Calculated properties

C1 N4 Si2 (Aea2) by PET-OMat-S (machine-learned potential) -> cell volume per atom 13.5 A^3/atom